Simulation summary

Crystal	Symmetry	Method	Electron-phonon coupling strength
hexagonal Mg₃Ga₂Al₄	No. 189	linear response in PBEsol	0.39
tetragonal LaZn₂Al₂	No. 139	linear response in PBEsol	0.26
L12 YPt₃	No. 221	linear response in PBEsol	0.28
trigonal HfTiMo	No. 156	linear response in PBEsol	0.79
rhombohedral MoB₄ (molybdenum tetraboride)	No. 166	linear response in r2SCAN	0.31
half-Heusler MgNiBi	-	linear response in PBEsol	0.28
orthorhombic KGa₂	No. 74	linear response in PBEsol	1.04
tetragonal Ti₂Cd	No. 139	linear response in PBEsol	0.40
C15 CaAl₂	-	linear response in r2SCAN	0.34
orthorhombic CaIrSn₂	No. 63	linear response in PBEsol	0.30
orthorhombic RaAgAu	No. 47	linear response in PBEsol	0.23
β′-AgZn	-	linear response in r2SCAN	0.39